r2SCAN on HSE06 geometries gives a complex of silicon-site scandium and silicon-site vanadium in 4H-silicon carbide (4H structure, complex on a Si k-site and a second Si k-site, net charge -1, spin state S = 1/2, approximate point group C1) an integrated spin density summed over all C sites of -0.06 electrons, an integrated spin density summed over all Sc sites of -0.01 electrons, an integrated spin density summed over all Si sites of 0.09 electrons and an integrated spin density summed over all V sites of 0.98 electrons.
PBEsol on HSE06 geometries predicts that a complex of phosphorus-site carbon and phosphorus-site carbon (CP–CP) in indium phosphide (InP) (q = +1, S = 1/2, approximate Cs symmetry) (remark: this charge is never the stable one) has an integrated spin density summed over all C sites of 0.00 electrons, an integrated spin density summed over all In sites of 0.56 electrons and an integrated spin density summed over all P sites of 0.44 electrons.
r2SCAN on HSE06 geometries predicts that C on Ge's site next to N on Ge's site in diamond-cubic Ge (Fd-3m) (at the measured lattice, charge 0, spin 1/2, about C3v symmetry) has an integrated spin density summed over all C sites of 0.63 electrons, an integrated spin density summed over all Ge sites of 0.36 electrons and an integrated spin density summed over all N sites of 0.01 electrons.
DFT-HSE06 predicts that a complex of oxygen-site carbon and oxygen-site fluorine (CO–FO) in o-hafnium oxide (Pca2_1) (S = 1/2 center of charge +2 and roughly C1 symmetry, on one O site coordinated by 3 Hf at 2.10 Å on average and another by 3 Hf at 2.10 Å on average) (remark: the electron may be partly the host's own) has an integrated spin density summed over all C sites of 0.63 electrons, an integrated spin density summed over all F sites of 0.02 electrons, an integrated spin density summed over all Hf sites of 0.13 electrons and an integrated spin density summed over all O sites of 0.22 electrons.
r2SCAN on HSE06 geometries predicts that a complex of oxygen-site carbon and hafnium-site strontium (CO–SrHf) in HZO (HfZrO4) (Pc) (polar orthorhombic phase, alternating Hf/Zr (001) layers, charge state -1, S = 1/2, O site coordinated by 2 Hf and 1 Zr (average distance 2.11 Å), approximately C1 symmetry) has an integrated spin density summed over all C sites of 0.70 electrons, an integrated spin density summed over all Hf sites of 0.04 electrons, an integrated spin density summed over all O sites of 0.24 electrons, an integrated spin density summed over all Sr sites of 0.01 electrons and an integrated spin density summed over all Zr sites of 0.02 electrons.